PET-OMat-S (machine-learned potential) run on BMg2Pd6 (Fm-3m) finished: Hill shear modulus = 53.71 GPa, polycrystalline Young's modulus (Hill) = 142.5 GPa, second-order elastic constant C11 = 194.9 GPa, second-order elastic constant C12 = 108.3 GPa, second-order elastic constant C44 = 62.00 GPa, maximum phonon frequency at Γ (simulation cell) = 564.9 cm⁻¹
DFT (PBEsol) run on Al2Cu5Si (I4/mmm), (100) surface plane, 5.6 Å film finished: electronic density of states near the Fermi level (within about 0.2 eV) = 0.387 states/eV per atom
WC run on TaNbMoMn (P4mm), (110) surface, 13.2 Å film (remark: doubtful: it includes the strain energy of another functional's geometry) finished: γ_surf = 2.84 J m⁻²
DFT (PBEsol) run on Ca6NiSb2 (P-62m), As_Sb, 1 in 12 finished: substitution energy E_sub = -0.13 eV
MS0 run on AlInPt4Y2, film with its surfaces parallel to the (10-10) planes, about 8 Å thick finished: work function φ = 3.89 eV
DFT (PBEsol) run on MgIrRhAl (F-43m) finished: atomic volume = 13.8 Å^3/atom
PET-OMAD-S+D3(BJ) (machine-learned potential) run on InRh5Sc4 (P4/mmm), (110) surface plane, 6.8 Å film finished: γ_surf = 2.34 J m⁻²
PET-MAD-S 1.6 (machine-learned potential) run on Rh2PtCuAl8 (C222), neutral Al-on-Cu antisite, 48-atom cell, from the pure elements finished: defect formation energy = 0.43 eV
r2SCAN meta-GGA run on AlPd2S3 (Cm) finished: average distance between Al and its 4 nearest neighbours = 2.285 Å
rev-vdW-DF2 run on HfSnS3Te (P3m1), As substituting for S (site 2 of 3), 1 in 12 finished: electronic density of states near the Fermi level (within about 0.4 eV) = 0.272 states/eV per atom
DFT-LDA run on As2Ga5P2Sb (C2) finished: hole effective mass (harmonic mean over directions) = 0.115 m0
MACE-MPA-0 (machine-learned potential) run on La3O7Sb (Cmcm), neutral V_La (7-fold site), 44-atom cell, from the pure elements finished: defect formation energy = 11.84 eV
HISS+SOC run on LiPbRhZr (F-43m), (110) surface plane, 13.7 Å film finished: electron affinity = 2.98 eV
MACE-MPA-0 (machine-learned potential) run on NiAg2Cu4 (Cm) finished: Hill shear modulus = 36.91 GPa, polycrystalline Young's modulus (Hill) = 100.5 GPa, ν_H = 0.362, aggregate compressional wave velocity V_P = 4.303 km/s, transverse elastic wave velocity in the polycrystal = 2.001 km/s, elastic-constant Debye temperature T_D = 281.0 K
DFT (PBEsol) run on Cd4SeSTe2 (I-4) finished: formation enthalpy = -0.47 eV atom⁻¹
HSE06 hybrid DFT run on beta-MoO4Zn, As_O (2-fold site), 1 in 16 finished: substitution energy E_sub = 5.01 eV